DFT results

crystal  space group  method  discrepancy in energy of formation between the random-phase approximation and the exchange-correlation functional [eV per atom]
Sc3CS2  Immm  derived from VASP (r2SCAN) and from the RPA on formation and cohesion (on r2SCAN's orbitals)  0.03
Ti₆CN₂  P4₂/mnm, tetragonal  derived from our DFT code (r2SCAN) and from the RPA on formation and cohesion (on r2SCAN's orbitals)  0.119
CaGeTe₂  Pm, monoclinic  derived from our DFT code (r2SCAN) and from the RPA on formation and cohesion (on r2SCAN's orbitals)  0.049
CsCl-type CaHg  Pm-3m  derived from VASP (r2SCAN) and from the RPA on formation and cohesion (on r2SCAN's orbitals)  0.069
HfNiAl  P-62m, hexagonal  derived from VASP (r2SCAN) and from the RPA on formation and cohesion (on r2SCAN's orbitals)  0.071
ZrRh₆Ge₃P  P-6m2, hexagonal  derived from VASP (r2SCAN) and from the RPA on formation and cohesion (on r2SCAN's orbitals)  0.04
α-molybdenum disilicide  -  derived from our DFT code (r2SCAN) and from the RPA on formation and cohesion (on r2SCAN's orbitals)  0.031
Zr₂GaN  P6₃/mmc, hexagonal  derived from our DFT code (r2SCAN) and from the RPA on formation and cohesion (on r2SCAN's orbitals)  0.049
Ti₄C₃N  R-3m, rhombohedral  derived from our DFT code (r2SCAN) and from the RPA on formation and cohesion (on r2SCAN's orbitals)  0.089
ZrTi₃As₂  I4mm, tetragonal  derived from our DFT code (r2SCAN) and from the RPA on formation and cohesion (on r2SCAN's orbitals)  0.058
TiTaC2  R-3m  derived from VASP (r2SCAN) and from the RPA on formation and cohesion (on r2SCAN's orbitals)  0.013
lead sulfide (PbS)  Pm-3m, cubic  derived from ABINIT (r2SCAN) and from the RPA on formation and cohesion (on r2SCAN's orbitals)  0.001
YZn₁₀Al₂  Fmmm, orthorhombic  derived from VASP (r2SCAN) and from the RPA on formation and cohesion (on r2SCAN's orbitals)  0.021
Bi₄Au₃O₁₂  Im-3, cubic  derived from our DFT code (r2SCAN) and from the RPA on formation and cohesion (on r2SCAN's orbitals)  0.078
orthorhombic bismuth niobate  -  derived from our DFT code (r2SCAN) and from the RPA on formation and cohesion (on r2SCAN's orbitals)  0.074
scandium oxide (Sc₂O₃)  R-3c, rhombohedral  derived from VASP (r2SCAN) and from the RPA on formation and cohesion (on r2SCAN's orbitals)  0.009
tetragonal scheelite bismuth vanadate  -  derived from our DFT code (r2SCAN) and from the RPA on formation and cohesion (on r2SCAN's orbitals)  0.116
β-lead dioxide  P4₂/mnm, tetragonal  derived from our DFT code (r2SCAN) and from the RPA on formation and cohesion (on r2SCAN's orbitals)  0.024
Hf₂ZnAl₃  R-3m, rhombohedral  derived from VASP (r2SCAN) and from the RPA on formation and cohesion (on r2SCAN's orbitals)  0.095
corundum-type In2O3  R-3c  derived from VASP (r2SCAN) and from the RPA on formation and cohesion (on r2SCAN's orbitals)  0.017
Sc2NiS  Cmcm  derived from ABINIT (r2SCAN) and from the RPA on formation and cohesion (on r2SCAN's orbitals)  0.037
TaAg₂  P6/mmm, hexagonal  derived from VASP (r2SCAN) and from the RPA on formation and cohesion (on r2SCAN's orbitals)  0.005
MgC2  P42/mnm  derived from our DFT code (r2SCAN) and from the RPA on formation and cohesion (on r2SCAN's orbitals)  0.13
MgPdAu₄  C2/m, monoclinic  derived from our DFT code (r2SCAN) and from the RPA on formation and cohesion (on r2SCAN's orbitals)  0.01